First-principles data

Si0.5Ge0.5(100)-(2×1):H surface (initially one H per dimer atom) with HCl added at a coverage of 0.8 nm⁻², recoil ejection of SiCl from the surface, kick along the outward normal to the group SiCl as a whole, which has 1 Si-Si and 2 Si-Ge bonds to the surface and whose Si lies 1.93 Å below the highest atom, 1.22 nm² cell at 0 K, one trajectory after a recoil of 8.763 eV; r²SCAN molecular dynamics; force pulling the SiCl back (at 118.64 fs): 0.55 eV/Å; force pulling the SiCl back (at 147.24 fs): 0.34 eV/Å; force pulling the SiCl back (at 182.44 fs): 0.19 eV/Å